DFT results

Formula & Case & Method & Remark & Energy of the most strongly bound state found (relative to the separated reactants) [eV] \\
\hline
fivefold site of GaF$_{3}$(01$\bar{1}$2) & ligand transfer F* + HCl → Cl* + HF, which hands Cl to a top Ga atom (originally bonded to 5 F), A = 2.01 nm² per surface cell & ωB97M-V//r2SCAN+rVV10 & not checked against measurements & -1.58 \\
GaN(0001) at θ(F) = 0.75 ML with respect to top-layer Ga & ligand transfer F* + TiCl4 → Cl* + TiFCl3, which hands Cl to a top Ga atom (originally bonded to 3 N and 3 F), A = 1.40 nm² per surface cell & r2SCAN+rVV10 & not checked against measurements; the polar slab has an unscreened field & -3.34 \\